First-principles data

Li on free-standing pristine graphene under +2% biaxial strain (tensile) (where it lands) was studied in r²SCAN+rVV10 (remark: this method missed its lab check), where its distance from the sheet's mid-plane equals 1.72 Å.
Within r²SCAN+rVV10, one chromium atom on an unsupported 1H-MoSe<sub>2</sub> monolayer with two neighbouring columns of selenium removed (at the transition state for passing through) is found to have a distance from the sheet's mid-plane of 0.00 Å, a net spin moment of 2 μB and a shortest Cr-Se distance of 2.76 Å.
atomic boron (one atom) on free-standing pristine ML 1H-WSe<sub>2</sub> (at its deepest site) was studied in r²SCAN+rVV10 (remark: a lower site may be missing), where its distance from the sheet's mid-plane equals 0.00 Å, its Bader charge of B equals -0.09 e, its magnetic moment in the PAW sphere of B equals 0.06 μB, its shortest distance from the guest B to the sheet's W equals 2.05 Å, its largest displacement of an atom of the sheet equals 0.37 Å and its net spin moment equals 1 μB.
one Se atom on free-standing graphene with a Stone-Wales defect (where it lands) was studied in r²SCAN+rVV10 (remark: bonds of the sheet break open; new bonds form within the sheet; the atom heals the defect), where its distance from the sheet's mid-plane equals 3.08 Å, its Bader charge of Se equals -0.06 e, its magnetic moment in the PAW sphere of Se equals 1.07 μB, its shortest distance from the guest Se to the sheet's C equals 3.15 Å, its largest displacement of an atom of the sheet equals 0.97 Å and its net spin moment equals 2 μB.
Within r²SCAN+rVV10, one He atom on free-standing graphene with a trivacancy (at the transition state for passing through) is found to have a distance from the sheet's mid-plane of 0.00 Å, a lateral distance from the defect's centre of 0.20 Å, a Bader charge of He of -0.03 e, a shortest distance from the guest He to the sheet's C of 1.90 Å, a widening of the opening (mean in-plane move of the nearest atoms away from the guest) of 0.08 Å and a largest displacement of an atom of the sheet of 0.11 Å.
one Zn atom on free-standing monolayer 1H-MoTe2 with two Te vacancies, one in each face and as close as they can be (at the transition state for passing through) was studied in r²SCAN+rVV10 (remark: the path didn't fully converge), where its distance from the sheet's mid-plane equals 0.91 Å, its Bader charge of Zn equals 0.07 e, its Hirshfeld moment of Zn equals 0.07 μB, its net spin moment equals 2 μB, its shortest Zn-Mo distance equals 2.56 Å and its deformation energy of the sheet equals 2.32 eV.
Within r²SCAN+rVV10, one Ar atom on free-standing graphene with a divacancy whose 4 rim atoms each carry one H (in its physisorption well) is found to have a distance from the sheet's mid-plane of 2.82 Å, a lateral distance from the defect's centre of 1.91 Å, a Bader charge of Ar of 0.00 e, a shortest distance from the guest Ar to the sheet's C of 3.48 Å, a shortest distance from the guest Ar to the sheet's H of 3.17 Å and a largest displacement of an atom of the sheet of 0.01 Å.
Within r²SCAN+rVV10, single Rh atom on freestanding 1T-ZrS<sub>2</sub> monolayer with two S vacancies at nearest sites on opposite faces (at its deepest site) is found to have a distance from the sheet's mid-plane of 1.12 Å, a Bader charge of Rh of -0.91 e, a shortest Rh-S distance of 2.42 Å and a shortest Rh-Zr distance of 2.54 Å.